Compound  System  Theory  Remark  Ti 2p3/2 relative binding energy (substrate line set to zero) [eV]
TiN(111), with a full layer of NH in the places of the next N  surface Ti atom (bonded to 3 N, and to 3 O of the adsorbate; 1.0 Å above the adsorbate-free surface's top heavy atom) beside intact adsorbed O3, coverage 1.08 per nm²  RPBE ΔSCF on r2SCAN+rVV10 geometries  its lab check passed, but had no case like this; an idealized termination; at best metastable, as a reacted form is lower; a bond of the surface opens  0.92